gaseous SnH2(py), name: dihydrido(pyridine)tin
functional: G0W0@ωB97X-D3(BJ)//ωB97X-D3(BJ)
remark: not checked against measurements
binding energy of occupied level 14, counted from the highest, with levels of like energy grouped: 21.5 eV
binding energy of occupied level 15, counted from the highest, with levels of like energy grouped: 25.1 eV
binding energy of occupied level 16, counted from the highest, with levels of like energy grouped: 26.1 eV
binding energy of occupied level 17, counted from the highest, with levels of like energy grouped: 30.1 eV

gaseous MgCp(OtBu), name: (tert-butoxo)(cyclopentadienyl)magnesium
functional: G0W0@ωB97X-D3(BJ)//ωB97X-D3(BJ)
remark: not checked against measurements
binding energy of occupied level 14, counted from the highest, with levels of like energy grouped: 18.2 eV
binding energy of occupied level 15, counted from the highest, with levels of like energy grouped: 21.9 eV
binding energy of occupied level 16, counted from the highest, with levels of like energy grouped: 22.6 eV
binding energy of occupied level 17, counted from the highest, with levels of like energy grouped: 24.1 eV
binding energy of occupied level 18, counted from the highest, with levels of like energy grouped: 27.1 eV
binding energy of occupied level 19, counted from the highest, with levels of like energy grouped: 29.1 eV

gaseous GaMe2(iPr-amd), name: (N,N'-diisopropylacetamidinato)dimethylgallium
functional: G0W0@ωB97X-D3(BJ)//ωB97X-D3(BJ)
remark: not checked against measurements
binding energy of occupied level 14, counted from the highest, with levels of like energy grouped: 14.7 eV
binding energy of occupied level 15, counted from the highest, with levels of like energy grouped: 15.3 eV
binding energy of occupied level 16, counted from the highest, with levels of like energy grouped: 16.3 eV
binding energy of occupied level 17, counted from the highest, with levels of like energy grouped: 16.8 eV
binding energy of occupied level 18, counted from the highest, with levels of like energy grouped: 17.5 eV
binding energy of occupied level 19, counted from the highest, with levels of like energy grouped: 18.8 eV

gaseous SnMe3(NiPr2), name: (diisopropylamido)trimethyltin
functional: G0W0@ωB97X-D3(BJ)//ωB97X-D3(BJ)
remark: not checked against measurements
binding energy of occupied level 14, counted from the highest, with levels of like energy grouped: 16.3 eV
binding energy of occupied level 15, counted from the highest, with levels of like energy grouped: 18.0 eV
binding energy of occupied level 16, counted from the highest, with levels of like energy grouped: 19.6 eV
binding energy of occupied level 17, counted from the highest, with levels of like energy grouped: 21.9 eV
binding energy of occupied level 18, counted from the highest, with levels of like energy grouped: 22.3 eV
binding energy of occupied level 19, counted from the highest, with levels of like energy grouped: 22.9 eV